1. Cs2RbI3 (space group I4/mmm), neutral Rb-on-Cs antisite, 30-atom cell, from the pure elements: MACE-MPA-0 (machine-learned potential) formation energy E_f 0.09 eV